DFT results

C interstitial near the SiO₂/4H-SiC(11-20) interface, in 4H-SiC at 0.7 Å from interface 2, charge-dependent bonding: 1 C + 3 Si (+2), 1 C + 3 Si (-2)
functional: r2SCAN
remark: one site in one model; shallow levels aren't counted; includes a wider rearrangement of the stack; the defect moves or rebonds away from this site; its depth differs with its charge
q(EF = E_VBM), 4H-SiC: 1 e
q at EF = E_CBM (4H-SiC): -2 e